| Compound | Space group | Case | Theory | Remark | Result |
|---|---|---|---|---|---|
| Sc8ZrN6 | R-3 | - | GGA-PBEsol | without LO-TO splitting | highest-frequency Γ mode without LO–TO splitting 544 1/cm |
| Au₃BiCo₂In₂ | Pmm2 | external pressure of 12 GPa | GGA-PBEsol | - | longest Au–X distance (X = first-shell neighbor) 3.280 Å; relative change in volume ΔV/V0 -11.71 % |